| Compound | Space group | System | Functional | net spin magnetization integrated over the cell [μ_B] | Largest local spin magnetic moment μ<sub>spin</sub> [μ_B] |
|---|---|---|---|---|---|
| ZnCr2O4 | I41/amd | H substituting for O, 1 in 16 | DFT-PBEsol | 1 | 3.333 |